First-principles data

## Ba5AuIn4 (P4/mmm)
DFT (r2SCAN) results
reflectance (λ = 450 nm): 57 %
reflectance (λ = 550 nm): 63 %
reflectance (λ = 633 nm): 62 %
reflectance (λ = 650 nm): 62 %

## AuInGa3 (P21/m)
DFT (r2SCAN) results
worst-axis ρ0λ: 15.1 ×10⁻¹⁶ Ω m²